DFT results

| Crystal | Space group | Case | Theory | Result |
|---|---|---|---|---|
| BaGeOsO6 | P312 | - | DFT (r2SCAN) | computed E_g 0.22 eV |
| MgS | Pmmn | neutral magnesium-site vacancy (site 2 of 2), 72-atom cell | HSEsol | computed largest gap near E_F 3.083 eV; total spin moment m_s of the cell 2 Bohr magnetons; largest single-site spin moment (m_max) 0.484 Bohr magnetons |
| HfS₄V | P-3m1 | - | PBEsol+DMFT | maximum PM-phase persistent d-shell moment 0.872 Bohr magnetons; max. instantaneous d moment 1.905 Bohr magnetons |
| HfO₃Pb | C2/m | (110) facet, 3.7 Å film | r2SCAN+rVV10 | ionization energy 5.74 eV |
| MgO₆Si₂Zn | C2/c | (001) facet, 9.9 Å film | DFT (r2SCAN) | ionization energy 6.75 eV |
| Al₅Co₂Ni | I4mm | - | DFT (r2SCAN) | a-axis length 4.002 Å; c lattice constant 12.36 Å; mass density 5.228 g/cc; average nearest-neighbor distance 2.478 Å; minimum distance between any two atoms 2.440 Å |
| MgV4AlC2 | P-6m2 | Ge substituting for Al, 1 in 4 | DFT (PBEsol) | substitution energy E_sub -0.10 eV |
| CaFeO₅Ta | C2/c | neutral iron antisite on the calcium site, 32-atom cell | DFT (PBEsol) | threshold energy for strong absorption (10 per micrometer) 2.330 eV; reflectivity at 589 nm 21.06 %; RI at 589 nm 2.649; Im(ñ) at 589 nm 0.328; RI at 193 nm 1.704; Im(ñ) at 193 nm 1.183 |